Within SOGGA11, W2GeP (#99) is found to have a lowest optical phonon at the zone centre (negative if imaginary) of 117.4 cm⁻¹.